Calculated properties

Task: estimate the r2SCAN on a learned potential's paths result for O vacancy hopping in Sr2Nb5O9 (space group P4/mmm) (path: the easiest).
Answer: migration barrier Em 1.21 eV

Task: estimate the r²SCAN result for Br interstitial migration in Si (1+ charge state) (remark: only the highest hops were relaxed with spin polarisation).
Answer: migration energy barrier E_mig (for transport at least along [1 0 0]) 1.59 eV

Task: estimate the r²SCAN result for N migration by the vacancy mechanism in Al2O3 (space group C2/m) (θ-phase, on O's site, paired with a vacancy of O, charge -1) (remark: only the highest hops were relaxed with spin polarisation).
Answer: migration energy barrier E_mig (for transport at least along [0 1 0]) 4.52 eV

Task: estimate the r²SCAN result for Si-vacancy-assisted migration of Si-site Al in 3C-SiC (space group F-43m) (1- charge state) (remark: only the highest hops were relaxed with spin polarisation; At the saddle of hop 2, ⟨S²⟩ is above 1, so a quintet or higher spin is mixed in too; At the saddle of hop 2, a fresh start with opposite moments came out 0.06 eV below the relaxed run, with a largest force of 0.23 eV/Å).
Answer: migration energy barrier E_mig (for transport at least along [0 1 0]) 4.76 eV

Task: estimate the HSE06 on a learned potential's paths result for Ge vacancy hopping in hexagonal GeSb2Te4 (ion charge: 2, path: the easiest).
Answer: migration barrier Em 1.57 eV